First-principles data

Formula; Symmetry; Case; Functional; Remark; Result
Eu-substituted m-phase HfO₂ (P21/c) with a Eu cation fraction of 18.8% and a compensating O-vacancy fraction of 4.69%; -; fully relaxed, single Hf₂₆Eu₆O₆₁ SQS; HSE06 on r2SCAN+rVV10 geometries; "not checked against measurements; the polar phase is strongly distorted; a more distorted form of the stress-free polar phase is lower"; energy difference from the polar Pca2_1 phase, E − E(Pca2_1) -51.1 meV per formula unit
excess helium atom in a-Ta₃₆Si₁₄N₅₀; -; in one cell, at the highest saddle of the easiest endless path, with nearby atoms Si 1.85, N 1.93, N 2.03, Si 2.11, Ta 2.63, Ta 2.69 Å away; r2SCAN; a learned potential made the glass; "imaginary vibrational frequency of He in the fixed host, lowest of three modes 206 cm^-1; vibrational wavenumber of He in the frozen host (intermediate of three modes) 706 cm^-1; vibrational frequency ν_max of He (highest of 3 modes, fixed host) 936 cm^-1"
ferroelectric orthorhombic hafnium oxide; -; complex formed by interstitial O and interstitial O, charge +2, at a 3-fold site of O, C1 symmetry, local vibrational mode: the 2nd highest of 3, mainly a stretch of O-O; r2SCAN; its lab check passed, but had no case like this; "¹⁶O→¹⁸O isotope shift of the harmonic frequency at a nearby O and at the O with the shortest nearest-neighbor distance of the defect's 3 -25.7 cm^-1; harmonic ¹⁶O → ¹⁸O isotope shift for an O atom 1.47 Å from the defect O atom -24.5 cm^-1"
near-interfacial O_i defect in an a-ZrO₂/a-Al₂O₃ stack; -; d = 0.9 Å from interface 1 into a-Al₂O₃, first shell: 2 Al / 1 Zr (charge +2), 3 Al (charge -2); TASK; "one site in one model; a metastable level in HSE06; not converged with the cell's size; its depth differs with its charge; the same calculation in HSE06 missed its lab check"; (-1/-2) charge transition level above the VBM of amorphous ZrO₂ 1.25 eV
CHOH coadsorbed with acac on Rh(111) (acac preadsorbed at 1.9 nm⁻²); -; 1.57 nm² cell, acac: acetylacetonate; RPBE//rev-vdW-DF2; "the same calculation in rev-vdW-DF2 missed its lab check on clean surfaces; the clean surface's cell may differ in width"; E_ads − E_ads(clean surface), positive if weaker 0.14 eV
short-circuited W(110)/Hf₀.₅Zr₀.₅O₂(001)/W(110) capacitor with a polar Pca2_1 film; -; 8 cation planes thick, ordered alloy, bcc W strained to fit the film, single domain, polarization counted from cubic fluorite, with Ge in place of all the outermost cations at its top interface, polarized away from the top interface; r2SCAN+rVV10; "not checked against measurements; an interface reacted"; normalized out-of-plane polarization P/P_bulk in the middle of the film 87 %
amorphous SiO2 with 4.1 OH per nm²; -; "band of the C-C stretch of CH3 bonded to C (mixed with the rock of CH3 bonded to C; N-C stretch of CH3 bonded to N; the higher in wavenumber of 2 such; one mode per cell) at the reacting site after the step (O)2Hf(NEtMe)2* + H2O → (O)2Hf(NEtMe)(OH)* + HNEtMe (earlier: Hf(NEtMe)4 binds at O-H and loses NEtMe as HNEtMe, then the grafted group loses NEtMe as HNEtMe to another O-H), 1.5 nm² cell"; r2SCAN+rVV10; "one small patch, and a learned potential made the glass; the product may have lower forms"; "mean length of the bonds involved in the stretch 1.524 angstrom; Cartesian interatomic force constant along the bond 17.8 eV/Å²; contribution of the assigned motion to the band 21 %"
antipolar orthorhombic (Pbca) HfO2 with Ca on 3.12% of the cation sites and Mo on 3.12% of the cation sites; -; stress-free, one quasi-random Hf30CaMoO64 cell; r2SCAN+rVV10; not checked against measurements; "shortest pseudocubic lattice parameter 4.995 angstrom; intermediate axis length of the pseudocubic unit cell 5.054 angstrom; longest pseudocubic axis 5.221 angstrom"
reaction Hf(MeCp)* → Hf* + (MeCp)* on Hf/N-terminated HfN(100); -; -; RPBE//rev-vdW-DF2; this method puts whole depositions too far uphill; Δ_rE for separately adsorbed species 1.81 eV
Ru(0001) with no preadsorbed species; -; "band of the C-C stretch of CH bonded to two C and Ru (mixed with the C-C stretch of CH bonded to two C; the lower in wavenumber of 2 such; one mode per cell) at the reacting site before the step C5H5* + H* → CpH (earlier: CpH dissociates at a bond to H), lateral cell size 1.0 nm²"; r2SCAN+rVV10; such values missed their lab check in r2SCAN+rVV10; "harmonic normal-mode frequency 1012 cm^-1; harmonic freq. (deuterated, H → D) 968 cm^-1"
free-standing TiO₂ in the rutile structure (P42/mnm, (110) slab, thickness = 6 cation layers); -; 2×1 cell, bare, 2 Lu on Ti sites and 1 O vacancy per 38 Å² cell, dopants in the outermost cation layer; one-shot HSE06 on r2SCAN+rVV10 orbitals and geometries; the same calculation in r2SCAN+rVV10 missed its lab check; Lu dopant segregation energy referenced to the mid-film position, negative for favorable segregation -0.688 eV per Lu
3C-SiC; F-43m; Ag on Si's site, net spin 2 μB at charge +1 and 3 μB at charge 0; HISS + one-dimensional multiphonon theory with HSE06 coupling; such values missed their lab check badly, and real capture can be far faster; direct multiphonon hole capture cross-section at 300 K, charge state 0 7e-16 cm²